Task: estimate the result of a mean-field microkinetic model on r2SCAN+rVV10//rev-vdW-DF2 (worse than guessing on published processes) for a three-step thermal ALD cycle Ru(cymene)(chd) → O3 → H2 depositing Ru on Ru(10-11) (doses: 10 Pa for 2 s then 100 Pa for 10 s then 100 Pa for 10 s, with 5 s purges, chd: 1,3-cyclohexadiene, cymene: p-cymene) (remark: this model missed its lab check; the model has no sink for the precursor's carbon, so any that stays limits growth; saturation is unsure, as dense layers rebuild the surface; self-limited growth).
Answer: net Ru growth per cycle (100 °C) 0.93 atoms/nm², net Ru growth per cycle (300 °C) 1.2 atoms/nm² and net Ru growth per cycle (400 °C) 1.3 atoms/nm²